Calculated properties

| compound | symmetry | case | theory | result |
|---|---|---|---|---|
| Na4BaSb2 | R-3m, rhombohedral | - | r2SCAN | electron effective mass 0.14 m_0 |
| BeOsSn | I4mm, tetragonal | - | r2SCAN | lowest zone-center optical phonon frequency (negative if imaginary) 118.7 cm^-1 |
| SrYAl4 | F-43m, cubic | - | OFR2 | mean atomic volume 21.2 Å3/atom |
| PrAuSn | P63mc, hexagonal | on the lattice of PrAuGe | r2SCAN | DOS within ~0.2 eV of EF 0.945 states/eV per atom; spin polarisation of the electronic states near the Fermi level 88.60 %; maximum local spin moment 2.093 μB |